According to DFT (PBE), a neutral vacant Si site (site 1 of 2) in MoSiC2 [P3m1, #156] (32-atom simulation cell, with respect to the elemental phases) (remark: doubtful: it includes the strain energy of another functional's geometry) has a formation energy of 5.3 eV. According to r2SCAN+D3(BJ), a neutral Sc-on-Al antisite in Sc3AlO6 [R3, #146] (40-atom simulation cell, with respect to the elemental phases) (remark: doubtful: it includes the strain energy of another functional's geometry) has a formation energy of -1.3 eV. At the DFT-LDA level, a neutral vacant Ti site (site 1 of 2) in HfTi3Si8 [C222, #21] (24-atom simulation cell, with respect to the elemental phases) shows a formation energy of 4.1 eV. At the r2SCAN meta-GGA level, a neutral B interstitial in tetrataenite (NiFe) (iron-rich, 32 atoms/cell) (remark: doubtful: it includes the strain energy of another functional's geometry) shows a formation energy of 1.1 eV. At the DFT (PBEsol) level, a neutral vacant S site in Nb2SC MAX phase (32-atom simulation cell, with respect to the elemental phases) shows a formation energy of 2.5 eV. According to DFT-LDA, a neutral vacant O site (next to 2 Si) in bridgmanite (magnesium metasilicate) [Pnma, #62] (40-atom simulation cell, with respect to the elemental phases) (remark: doubtful) has a formation energy of 7.1 eV. According to DFT-LDA, a neutral Ge vacancy in GeSi2N4 [P21/m] (28-atom cell, from the pure elements) (remark: doubtful: it includes the strain energy of another functional's geometry) has a formation energy of 9.8 eV. At the MACE-MPA-0 (machine-learned potential) level, a neutral Si-on-Ge antisite (site 2 of 5) in SiGe5N8 [Pm, #6] (28-atom simulation cell, with respect to the elemental phases) shows a formation energy of -2.3 eV.